DFT results

N on O's site in amorphous InGaZnO4 (cooled at 3 K/ps) (at an O site originally bonded to Ga at 1.88 Å, Zn at 2.02 Å, Zn at 2.10 Å, In at 2.29 Å) was studied in HISS (remark: a learned potential made the glass; not checked against measurements, and a related check on crystals missed; a single hole may be bound too weakly; one site in one model; includes a lasting rearrangement of the glass), where its (+/0) thermodynamic transition level below the conduction band edge equals 0.74 eV and its (+/0) thermodynamic transition level above the valence band edge equals 2.76 eV.